First-principles data

Al₃Fe₄Nb (P4/mmm) was studied in r²SCAN, where its unscreened plasma energy of free electrons equals 3.65 eV, its least unscreened plasma energy over polarisations equals 1.75 eV, its lowest plasmon equals 19.68 eV, its sunlight absorbed by an opaque piece equals 47 %, its daylight through a 10 nm film equals 21 % and its width of hyperbolic range equals 0.00 eV. Within r²SCAN, AlAu₅Cu₄ (P4/mmm) is found to have a unscreened plasma energy of free electrons of 7.51 eV, a least unscreened plasma energy over polarisations of 7.22 eV, a plasmonic quality −ε1/ε2 at 633 nm of 2.1, a sunlight absorbed by an opaque piece of 20 %, a daylight through a 10 nm film of 41 % and a width of hyperbolic range of 0.00 eV.